formula	symmetry	case	functional	electron affinity χ [eV]
Pb<sub>3</sub>SeTe<sub>2</sub>(1 1 0) surface	I4/mmm, no. 139	6.3 Å film	PBE+rVV10L	3.38